Calculated properties

| Compound | Case | Functional | Remark | Optical permittivity along a | Optical permittivity along b | Optical permittivity along c |
|---|---|---|---|---|---|---|
| Lu-doped rutile TiO₂ with 1 Lu replacing Ti and 1 interstitial H per 8 formula units | most stable of the configurations tested, unstressed P1 structure, axes as in ideal rutile with a ≤ b | PBEsol | the same calculation in PBEsol on the r2SCAN+rVV10 structure missed its lab check | 6.27 | 6.32 | 7.15 |